Compound	Symmetry	Case	Theory	Remark	Result
orthorhombic PdTiSi(110) surface	Pnma, orthorhombic	9.7-Å-thick slab	DFT (r2SCAN)	-	WF 4.08 eV
monoclinic AuK2AsS4	P21/m, monoclinic	neutral sulfur on the gold site, 32 atoms per supercell	DFT (r2SCAN)	-	mean outward displacement of first-shell atoms from the defect site 0.014 angstrom; displacement d_max of the most displaced host atom 0.295 angstrom
hexagonal Al5Rh2	P63/mmc, hexagonal	substitutional silver impurity at the rhodium site (9-fold site), 1 out of 8	DFT (PBEsol)	-	substitution energy 3.26 eV
tetragonal Hf5Se4	I4/m, tetragonal	substitutional bromine impurity at the selenium site, 1 out of 12	BEEF-vdW	-	DOS within ~0.4 eV of E_F 0.473 states/eV per atom
tetragonal In2BaSb	P4mm, tetragonal	neutral indium on the barium site, 32 atoms per supercell	r²SCAN+D4	-	DOS within ~0.4 eV of E_F 0.228 states/eV per atom
Nb5Ru6Pt	Immm	(001) surface, 19.0 Å film	DFT (r2SCAN)	-	surface energy γ 2.62 J/m²
tetragonal Pt4Ru5(001) surface	I4/mmm, tetragonal	3.8-Å-thick slab	r²SCAN+SOC	-	WF 5.41 eV
zinc-blende BeSe	F-43m, cubic	substitutional chromium impurity at the beryllium site, 1 out of 27	DFT (PBEsol)	-	net spin magnetisation per cell 4.001 Bohr magnetons; largest local spin magnetic moment μ_spin 3.422 Bohr magnetons
hexagonal Ag6Sr2Ba	P6/mmm, hexagonal	-	hybrid DFT (HSE06)	-	DOS within ~0.2 eV of E_F 0.327 states/eV per atom
monoclinic Mo2ZrO8	C2/c, monoclinic	substitutional tantalum impurity at the zirconium site, 1 out of 4	HSE12	-	calculated maximum bandgap in the neighbourhood of the Fermi energy 3.674 eV; calculated energy gap between occupied and unoccupied states 0.073 eV; net spin magnetisation per cell 1 Bohr magnetons; largest local spin magnetic moment μ_spin 0.233 Bohr magnetons
CmCd3O4	Pm-3m	-	HSEsol	doubtful	DOS within ~0.4 eV of E_F 0.089 states/eV per atom; spin polarization P close to the Fermi level -1.90 %
tetragonal SnCaS2(101) surface	P4/nmm, tetragonal	7.6-Å-thick slab	hybrid DFT (HSE06)	-	calculated band gap 2.09 eV